- orthorhombic CH3SnNO in Pnma, #62: GGA-PBEsol effective mass of electrons 1.22 mₑ
- orthorhombic Hf2SnGeO8 in Pmmn, #59: r²SCAN directionally averaged hole effective mass (harmonic mean) 1.700 mₑ, energy difference ΔE with respect to the Immm ordered configuration 24.82 meV atom⁻¹
- tetragonal HfMn2As2 in I4/mmm, #139, lattice parameters set to HfMn2P2 values: HSE N(E) within ~0.2 eV of E_F 0.383 states/eV per atom, G_VRH 100.5 GPa, E_VRH 274.3 GPa, elastic modulus C11 465.6 GPa, elastic modulus C12 257.8 GPa, elastic modulus C13 273.5 GPa
- tetragonal KMnAs in P4/nmm, #129, pressurized to 4.5 GPa: PET-OMat-S (machine-learned potential) (remark: doubtful: it relaxed to a cell whose proportions differ from the given one's by over 8%) G_VRH 21.78 GPa, E_VRH 56.97 GPa, elastic modulus C11 93.08 GPa, elastic modulus C12 31.56 GPa, elastic modulus C13 36.58 GPa, elastic modulus C33 58.76 GPa